First-principles data

W₃MoGeSi₇ in No. 6, neutral Si-site vacancy (site 6 of 7), simulation box of 24 atoms by r2SCAN -> electronic DOS in a window of about ±0.4 eV centered on the Fermi energy 0.363 states/eV per atom
CoNi₃Si₄ in No. 31, Ag atom occupying a Ni lattice site (next to 4 Ni and 6 Si), x_Ag = 8.33% by LDA -> electronic DOS in a window of about ±0.4 eV centered on the Fermi energy 0.297 states/eV per atom
MoSeTe in No. 6, Br atom occupying a Se lattice site (site 1 of 4), on 1 of 8 sublattice sites by LDA -> electronic DOS in a window of about ±0.4 eV centered on the Fermi energy 0.339 states/eV per atom
scandium monoselenide in No. 139, with -1.6% equibiaxial strain applied parallel to (001) by PBE -> electronic DOS in a window of about ±0.4 eV centered on the Fermi energy 0.611 states/eV per atom
Hf₃ZrMoWN₆ in No. 146 by vdW-DF-C09 -> electronic DOS in a window of about ±0.4 eV centered on the Fermi energy 0.406 states/eV per atom
distrontium cuprate in No. 71 by PBE -> electronic DOS in a window of about ±0.4 eV centered on the Fermi energy 0.133 states/eV per atom
Nb₂CSn MAX phase, Cl atom occupying a C lattice site, on 1 of 8 sublattice sites by PBEsol -> electronic DOS in a window of about ±0.4 eV centered on the Fermi energy 0.531 states/eV per atom
CuAl2-type Zr₂Fe, neutral Fe interstitial, simulation box of 24 atoms by PBE -> electronic DOS in a window of about ±0.4 eV centered on the Fermi energy 1.019 states/eV per atom
Zr2CoFeIn in Cmmm by PBEsol -> electronic DOS in a window of about ±0.4 eV centered on the Fermi energy 0.947 states/eV per atom, spin polarization near the Fermi level -11.79 %, maximum spin magnetic moment on a single atom 1.531 μB
1T-TiSe2 in P-3m1, neutral Se interstitial, 27-atom cell by PBE+D3(BJ) -> electronic DOS in a window of about ±0.4 eV centered on the Fermi energy 0.416 states/eV per atom
Ta₂Mo₂CN₃ in No. 156 by LDA -> electronic DOS in a window of about ±0.4 eV centered on the Fermi energy 0.383 states/eV per atom
CoNiPd₂ in No. 25 by PBE -> electronic DOS in a window of about ±0.4 eV centered on the Fermi energy 1.299 states/eV per atom, spin polarization near the Fermi level -57.35 %, maximum spin magnetic moment on a single atom 1.894 μB
SnGe2CSi8 in P1 by PBEsol -> electronic DOS in a window of about ±0.4 eV centered on the Fermi energy 0.094 states/eV per atom, E_mix (ref. SnGeSi₄ and GeCSi₄, both P-1) 97.27 meV/atom
NaLiSn₄As₄ in No. 10 by r2SCAN -> electronic DOS in a window of about ±0.4 eV centered on the Fermi energy 0.231 states/eV per atom, highest Γ-point phonon frequency of the simulation cell 217.4 cm^-1, E_mix (ref. NaSn₂As₂ and LiSn₂As₂, both R-3m) 4.344 meV/atom
Ga3AsSb2 in P3m1, Sn substituting for Sb (site 1 of 2), under +3% of biaxial strain in the (0001) plane ({111} on the underlying cubic axes), 1 in 8 by r2SCAN -> electronic DOS in a window of about ±0.4 eV centered on the Fermi energy 0.137 states/eV per atom
HfTa₄Nb₂C₇ in No. 160 by PBEsol -> electronic DOS in a window of about ±0.4 eV centered on the Fermi energy 0.305 states/eV per atom